Simulation summary

the zinc-blende cadmium selenide(110) surface (F-43m, #216) (6.6 Å slab) was studied in HSE06@PBE, where its electron affinity (EA) equals 3.96 eV. In experiments on CdSe (wurtzite, P63mc), the electron affinity is 4.95 eV (300 K).
Within revPBE, the trigonal ordered Mg0.25Cd0.25Zn0.5S(11-20) surface (P3m1, #156) (5.9 Å slab) is found to have a valence band maximum below the vacuum level of 6.04 eV.
An ultrathin sheet of rhombohedral GeBiSbTe4 (R3m, #160) (number of layers: 2) was studied in rev-vdW-DF2, where its calculated minimum direct band gap equals 0.492 eV. When bulk GeBiSbTe4 (trigonal, R-3m) is measured, the band gap is 0.2 eV.
An ultrathin sheet of ordered InSe0.5S0.5 was studied in optB86b-vdW, where its electron affinity (EA) equals 4.53 eV.
orthorhombic ordered W0.5Mo0.5Se2 (Pmma, #51) was studied in r²SCAN+D3(BJ), where its formation energy per atom equals -0.68 eV atom⁻¹.
Within PBE+D3(BJ), an ultrathin sheet of 1T-PtSSe (number of layers: 3) (remark: doubtful) is found to have a WF of 5.59 eV.
the rhombohedral ordered InP0.5As0.5(11-20) surface (R3m, #160) (10.6 Å slab) was studied in DFT-LDA, where its electron affinity (EA) equals 4.19 eV.
the vacancy-ordered double perovskite cesium hexabromoplatinate(110) surface (7.5 Å slab) was studied in BLYP, where its electron affinity (EA) equals 4.52 eV.
Within DFT (PBE), Zr2Co2PSb (R3m) is found to have a formation energy per atom of -0.84 eV atom⁻¹.
the tetragonal VCoCuAl(110) surface (P4mm, #99) (7.8 Å slab) was studied in DFT (PBE), where its mean NN distance equals 2.396 angstrom, its film thickness (nucleus to nucleus) equals 6.286 angstrom and its shortest interatomic distance equals 2.276 angstrom.
the trigonal K2Sb2HfS6(10-10) surface (P-3, #147) (17.6 Å slab) was studied in DFT (PBEsol), where its surface energy per unit area equals 0.42 J/m².
Mercury on the gallium site in a sheet of GaAlO3 (1 of 7 replaced) was studied in r²SCAN+rVV10 (remark: doubtful), where its electron affinity (EA) equals 8.56 eV.
Chlorine on the oxygen site (4-fold site) in hexagonal lanthanum oxide (1 of 18 replaced) was studied in DFT (r2SCAN) (remark: doubtful: it includes the strain energy of another functional's geometry), where its substitutional energy equals 4.89 eV.
A neutral vacant tungsten site in 2H-tungsten diselenide (P6_3/mmc, #194) (selenium-rich, 24 atoms/cell) was studied in DFT-LDA (remark: doubtful: it includes the strain energy of another functional's geometry), where its defect formation energy equals 3.21 eV.
Scandium on the tungsten site in hexagonal ordered W0.5Mo0.5S2 (P-6m2, #187) (1 of 4 replaced) was studied in r²SCAN+D3(BJ), where its length of lattice vector a equals 3.224 angstrom, its c-axis length equals 12.22 angstrom, its ⟨d⟩ from the doped site to its 6 NNs equals 2.486 angstrom and its relative change in volume per atom equals 2.287 %.
Within DFT (PBEsol), the orthorhombic WTiO4(100) surface (Pmma, #51) (3.9 Å slab) is found to have a mean NN distance of 1.848 angstrom, a film thickness (nucleus to nucleus) of 2.664 angstrom and a shortest interatomic distance of 1.752 angstrom.
Within DFT (PBEsol), the monoclinic ordered Ga1.5Al0.5NP(010) surface (Cm, #8) (3.5 Å slab) is found to have a calculated VBM–CBM gap of 2.45 eV.
Within WC, the tetragonal RhAl3(110) surface (P4/mmm, #123) (10.1 Å slab) is found to have a WF of 4.35 eV.
Within hybrid DFT (HSE06), neutral arsenic on the aluminum site (site 6 of 6) in trigonal ordered AlAs0.5Sb0.5 (P3m1, #156) (48-atom simulation cell) is found to have a total spin magnetic moment of the cell of 0.000 μ_B and a highest spin moment of any atom of 0.000 μ_B.
An ultrathin sheet of monoclinic ordered W0.5Mo0.5AsI (Pm, #6) (1-layer) was studied in PBE+D3(BJ), where its mean NN distance equals 2.642 angstrom, its separation of the outermost nuclei along the surface normal equals 10.37 angstrom, its length of lattice vector a equals 3.421 angstrom and its b lattice parameter equals 6.113 angstrom.
monoclinic SnPb3Si4C5Ge3 (Pm, #6) was studied in DFT (r2SCAN), where its mean bond length at the Sn site for 2-fold coordination equals 2.172 angstrom and its mean bond length at the Pb site for 2-fold coordination equals 2.325 angstrom.
Within DFT-LDA, the orthorhombic TiIrSi(010) surface (Pnma, #62) (3.8 Å slab) is found to have a DOS within ~0.2 eV of E_F of 0.895 states/eV per atom.
the orthorhombic ditungsten carbide(010) surface (9.1 Å slab) was studied in DFT (PBEsol), where its WF equals 4.50 eV. Experimentally, W2C (phase not stated) has a work function of 4.58 eV (thermionic emission).
the corundum-type gallium oxide(0001) surface (6.8 Å slab) was studied in PBE+D3(BJ), where its valence band maximum below the vacuum level equals 7.09 eV.
Within optB88-vdW, the tetragonal ordered SrHf0.5Zr0.5O3(100) surface (I4/m, #87) (5.7 Å slab) is found to have a valence band maximum below the vacuum level of 5.21 eV.
Within DFT (PBEsol), a neutral vacant yttrium site in hexagonal YGa2 (P6/mmm, #191) (yttrium-rich, 24 atoms/cell) is found to have a defect formation energy of 3.81 eV.
Within HSE06@PBE, the cubic cadmium sulfide(110) surface (F-43m, #216) (6.2 Å slab) is found to have a valence band maximum below the vacuum level of 6.54 eV. When CdS (phase not stated) is measured, the ionisation energy is 6.7 eV (single crystal, (110) face, 1x1 surface).
Neutral vanadium on the niobium site in orthorhombic TaNbVN3 (Amm2, #38) (30-atom supercell, referenced to the pure elements) was studied in PET-OMat-S (machine-learned potential), where its defect formation energy equals 0.00 eV.
Within MACE-MPA-0 (machine-learned potential), indium on the beryllium site in tetragonal BeTeO4 (I-4, #82) (1 of 5 replaced) is found to have a substitutional energy of 2.10 eV.
In substituting for Sn (site 2 of 2) in TiSn2NbS8 (P3m1) (1 in 6) was studied in PBE+D3(BJ), where its DOS within ~0.4 eV of E_F equals 0.366 states/eV per atom.
An ultrathin sheet of rucklidgeite (PbBi2Te4) (1-layer) was studied in hybrid DFT (HSE06), where its valence band maximum below the vacuum level equals 5.69 eV.
The (010) surface of Al4AsSb3 (Cm) (8.6 Å film) was studied in DFT-LDA (remark: doubtful: it includes the strain energy of another functional's geometry), where its surface energy per unit area equals 0.72 J/m².